- freestanding Hf0.5Zr0.5O2 membrane with (001) faces and 4 cation layers, derived from the monoclinic P21/c polymorph, Hf and Zr alternating plane by plane, 2 surface O swapped for 2 F apiece on each side of a cell of area 27 Å²: r2SCAN+rVV10 (remark: not checked against measurements) mean bond length of F bound to 1 cation (at the face with the lower vacuum level) 1.89 Å, mean Bader charge of F bound to 1 cation (at the face with the lower vacuum level) -0.65 e, average bond length d_avg of F coordinated to 2 metal atoms at the surface with lower E_vac 2.09 Å, average Bader charge of 2-fold cation-coordinated fluorine at the lower-vacuum-level surface -0.74 e, average bond length d_avg of O coordinated to 3 metal atoms at the surface with lower E_vac 2.10 Å, average Bader charge of 3-fold cation-coordinated oxygen at the lower-vacuum-level surface -1.30 e